DFT results

Zn₃Cu₃Pt₂ (Pmmm, orthorhombic) by r2SCAN → nearest neighbours (Cu–Cu) 2.61 Å, nearest neighbours (Cu–Zn) 2.62 Å, nearest neighbours (Pt–Zn) 2.63 Å
Zn₅CuPd₆ (Cmmm, orthorhombic) by r2SCAN → nearest neighbours (Pd–Zn) 2.60 Å, nearest neighbours (Pd–Cu) 2.63 Å
C₁₁H₁₀F₃IN₂O₃S (P1̄, triclinic) by r2SCAN+rVV10 → nearest neighbours (C–H) 1.08 Å, nearest neighbours (C–F) 1.34 Å, nearest neighbours (C–N) 1.34 Å, nearest neighbours (O–S) 1.45 Å, nearest neighbours (N–I) 2.25 Å
Ag₃ClF₅ (C2/m, monoclinic) by r2SCAN → nearest neighbours (Ag–F) 2.02 Å, nearest neighbours (Ag–Cl) 2.39 Å
ScY₄Se₄ (I4/m, tetragonal) by r2SCAN → nearest neighbours (Sc–Se) 2.72 Å, nearest neighbours (Y–Se) 2.85 Å
C26H18N8O6 (P-1) by r2SCAN+rVV10 → nearest neighbours (H–O) 1.00 Å, nearest neighbours (H–N) 1.01 Å, nearest neighbours (C–H) 1.08 Å, nearest neighbours (C–O) 1.22 Å, nearest neighbours (C–N) 1.30 Å, nearest neighbours (C–C) 1.38 Å
SiICl2 (C2/m) by r2SCAN+rVV10 → nearest neighbours (Si–Cl) 2.04 Å, nearest neighbours (Si–I) 2.42 Å
RuSc₂Ca (P4/mmm, tetragonal) by r2SCAN → nearest neighbours (Sc–Ru) 2.76 Å, nearest neighbours (Ca–Ca) 3.26 Å
ZrSc₂As₃ (Pnma, orthorhombic) by r2SCAN → nearest neighbours (Sc–As) 2.72 Å, nearest neighbours (Zr–As) 2.72 Å
IrNiFe₄ (P2₁/m, monoclinic) by r2SCAN → nearest neighbours (Fe–Ni) 2.43 Å, nearest neighbours (Fe–Fe) 2.46 Å, nearest neighbours (Ni–Ir) 2.49 Å
C₁₂H₁₂Cl₄N₂Pd (P1̄, triclinic) by r2SCAN+rVV10 → nearest neighbours (N–H) 1.03 Å, nearest neighbours (H–C) 1.08 Å, nearest neighbours (C–C) 1.35 Å, nearest neighbours (Pd–Cl) 2.32 Å
Ga₁₁Mg₃ (Immm, orthorhombic) by r2SCAN → nearest neighbours (Ga–Ga) 2.55 Å, nearest neighbours (Mg–Ga) 2.98 Å
Mg2Mn12P7 (P-6) by r2SCAN → nearest neighbours (Mn–P) 2.29 Å, nearest neighbours (Mg–P) 2.79 Å
TiV3Ga2C2 (P3m1) by r2SCAN → nearest neighbours (V–C) 2.02 Å, nearest neighbours (Ti–C) 2.08 Å, nearest neighbours (V–Ga) 2.70 Å
CuZr₆C₄ (Cmcm, orthorhombic) by r2SCAN → nearest neighbours (Zr–C) 2.27 Å, nearest neighbours (Zr–Cu) 2.63 Å
Cs2AgMnS4 (Fddd) by r2SCAN+rVV10 → nearest neighbours (Mn–S) 2.14 Å, nearest neighbours (Ag–S) 2.48 Å, nearest neighbours (Cs–S) 3.44 Å